With WC, we obtain for Zn substituting for In in Ag3In (C2/m) (1 in 8) (remark: doubtful: it includes the strain energy of another functional's geometry) a substitutional energy of 0.12 eV.

Calculations on lithium on the nickel site in nickel silicide (Ni3Si) (Pm-3m, no. 221) (1 of 24 replaced) with PBEsol yield a substitutional energy of 0.39 eV.

Calculations on aluminum on the lithium site (site 1 of 3) in lithium tantalum oxide (Li7TaO6) (R3, no. 146) (1 of 14 replaced) with PBEsol yield a substitutional energy of 3.22 eV.

With HSE06, we obtain for mercury on the zinc site in wurtzstannite SnZnCu2S4 (1 of 4 replaced) (remark: doubtful: it includes the strain energy of another functional's geometry) a substitutional energy of 1.51 eV.

Calculations on Mn substituting for As in NbAs (I41md) (1 in 18) with r2SCAN (remark: doubtful) yield a substitutional energy of 3.99 eV.

With SOGGA11, we obtain for Hg substituting for In (site 2 of 4) in In7AsSb6 (I-4m2) (1 in 14) (remark: doubtful: it includes the strain energy of another functional's geometry) a substitutional energy of 0.65 eV.

With r2SCAN, we obtain for iron on the vanadium site (5-fold site) in vanadium nitride (V4N3) (I4/mmm, no. 139) (1 of 20 replaced) (remark: doubtful) a substitutional energy of 1.95 eV.

Calculations on indium on the gallium site (site 1 of 4) in intermetallic La2AgGa10 (C2/m, no. 12) (1 of 40 replaced) with BEEF-vdW (remark: doubtful: it includes the strain energy of another functional's geometry) yield a substitutional energy of 0.42 eV.

Calculations on manganese on the zirconium site (next to 4 Mo and 9 Zr) in intermetallic Zr5Mo (P4/mmm, no. 123) (1 of 20 replaced) with r²SCAN+rVV10 yield a substitutional energy of 0.19 eV.

With HSE06, we obtain for tellurium on the selenium site in lanthanum palladium selenide (LaPd4Se2) (P4_2/mnm, no. 136) (1 of 8 replaced) a substitutional energy of -0.07 eV.

Calculations on iodine on the tellurium site (next to 4 Hg) in ordered Cd0.5Hg0.5Se0.5Te0.5 (P-4m2, no. 115) (1 of 8 replaced) with r²SCAN+D3(BJ)-ATM yield a substitutional energy of 0.03 eV.

With HSE06, we obtain for arsenic on the tellurium site in Hg3Te2Cl2 (I2_13, no. 199) (1 of 8 replaced) a substitutional energy of 1.29 eV.